Computed values

HgZnSeTe [R3m, rhombohedral] by r2SCAN → frequency of the lowest Γ-point optical mode (negative values denote imaginary frequencies) 25.96 cm⁻¹
RbMg4Bi3 [P4/mmm, tetragonal] by PET-OMat-S (machine-learned potential) → frequency of the lowest Γ-point optical mode (negative values denote imaginary frequencies) 37.83 cm⁻¹, κl,avg (300 K) 0.754 W/(m·K), κ_lat ⊥ c at 300 K 1.010 W/(m·K), phonon thermal conductivity along the c-axis at 300 K 0.242 W/(m·K), average κL at 300 K (isotopically pure) 0.770 W/(m·K)
TiHfSb [I4/mmm, tetragonal], in the unit cell of TiTaSb by HSE06 → frequency of the lowest Γ-point optical mode (negative values denote imaginary frequencies) 87.63 cm⁻¹
SnSi4C5 [I-4, tetragonal] by r2SCAN → frequency of the lowest Γ-point optical mode (negative values denote imaginary frequencies) 232.9 cm⁻¹, κl,avg (300 K) 118.6 W/(m·K), κ_lat ⊥ c at 300 K 119.2 W/(m·K), phonon thermal conductivity along the c-axis at 300 K 117.5 W/(m·K), average κL at 300 K (isotopically pure) 136.4 W/(m·K)
Cs2LiWF6 [Fm-3m, cubic] by r2SCAN → frequency of the lowest Γ-point optical mode (negative values denote imaginary frequencies) 31.57 cm⁻¹
MnNi2Zn4 [R-3m] by r2SCAN → frequency of the lowest Γ-point optical mode (negative values denote imaginary frequencies) 53.61 cm⁻¹
Nb3Pt4 [I4/mmm, tetragonal] by HISS → frequency of the lowest Γ-point optical mode (negative values denote imaginary frequencies) 70.31 cm⁻¹
BaAuIn3 [I4mm], -2% biaxial strain in the (110) plane by HSE06 → frequency of the lowest Γ-point optical mode (negative values denote imaginary frequencies) 47.11 cm⁻¹